DFT results

B3LYP-D4/C-PCM with no outer waters gives [Co(OH)3(H2O)3] in aqueous solution (octahedral structure, 2S + 1 = 1) a harmonic wavenumber of the highest-frequency mode of 3798 cm⁻¹.
B3LYP-D4/C-PCM with no outer waters gives C6H5NO2 dissolved in water (singlet, protonated at ring N; ligand, in any protonation state: picolinate) a harmonic wavenumber of the highest-frequency mode of 3461 cm⁻¹.
B3LYP-D4/C-PCM with no outer waters gives aqueous [Cr(H2O)6]³⁺ (octahedral, quartet) a harmonic wavenumber of the highest-frequency mode of 3778 cm⁻¹.
B3LYP-D4/C-PCM with no outer waters gives the [Cd(H2PO4)(H2O)5]⁺ cation in water (octahedral, singlet, ligand bound by 1 phosphoryl O, protonated at phosphoryl O ×2; ligand, in any protonation state: phosphate) a harmonic wavenumber of the highest-frequency mode of 3828 cm⁻¹.
B3LYP-D4/C-PCM with no outer waters gives NbCl6⁻ (aq) (octahedral structure, 2S + 1 = 1) a harmonic wavenumber of the highest-frequency mode of 356 cm⁻¹.
B3LYP-D4/C-PCM with no outer waters gives aqueous [Cu(OH)4]⁻ (square planar, singlet) a harmonic wavenumber of the highest-frequency mode of 3782 cm⁻¹.
B3LYP-D4/C-PCM with no outer waters gives aqueous [ZrCl3(OH)(H2O)2] (distorted octahedral, singlet) a harmonic wavenumber of the highest-frequency mode of 3870 cm⁻¹.
B3LYP-D4/C-PCM with no outer waters predicts that the [Te(OH)3(H2O)2]⁺ cation in water (distorted square pyramidal, S = 0) has a harmonic wavenumber of the highest-frequency mode of 3819 cm⁻¹.
B3LYP-D4/C-PCM with no outer waters predicts that the [Cu(C2H4NO2)(H2O)3]⁺ cation in water (square pyramidal, doublet, ligand bound by 1 O on N and 1 carbonyl O, protonated at amide N; ligand, in any protonation state: acetohydroxamate) has a harmonic wavenumber of the highest-frequency mode of 3835 cm⁻¹.
B3LYP-D4/C-PCM with no outer waters gives TeO(HO2)3(OH)2⁻ (aq) (octahedral, singlet, ligand bound by 3 O, protonated at O ×3; ligand, in any protonation state: peroxide) a harmonic wavenumber of the highest-frequency mode of 3731 cm⁻¹.
B3LYP-D4/C-PCM with no outer waters gives Pb(HO2)3⁻ (aq) (distorted trigonal pyramidal, singlet, ligand bound by 3 O, protonated at O ×3; ligand, in any protonation state: peroxide) a harmonic wavenumber of the highest-frequency mode of 3077 cm⁻¹.
B3LYP-D4/C-PCM with no outer waters gives [TaO(C4H5O4)(OH)2(H2O)2] in aqueous solution (distorted octahedral, singlet, ligand bound by 1 carboxyl O, protonated at carboxyl O; ligand, in any protonation state: succinate) a harmonic wavenumber of the highest-frequency mode of 3803 cm⁻¹.
B3LYP-D4/C-PCM with no outer waters predicts that aqueous [Bi(C2H3N3)(H2O)7]³⁺ (square antiprismatic, singlet, ligand bound by 1 ring N, protonated at ring N; ligand, in any protonation state: 1,2,4-triazole) has a harmonic wavenumber of the highest-frequency mode of 3825 cm⁻¹.
B3LYP-D4/C-PCM with no outer waters predicts that [ScF5(H2O)]²⁻(aq) (octahedral structure, 2S + 1 = 1) has a harmonic wavenumber of the highest-frequency mode of 3838 cm⁻¹.
B3LYP-D4/C-PCM with no outer waters gives [Te(OH)6] in aqueous solution (octahedral structure, 2S + 1 = 1) a harmonic wavenumber of the highest-frequency mode of 3737 cm⁻¹.
B3LYP-D4/C-PCM with no outer waters gives the [Co(C2HO4)(H2O)5]⁺ cation in water (octahedral, quartet, ligand bound by 1 carboxyl O, protonated at carboxyl O; ligand, in any protonation state: oxalate) a harmonic wavenumber of the highest-frequency mode of 3827 cm⁻¹.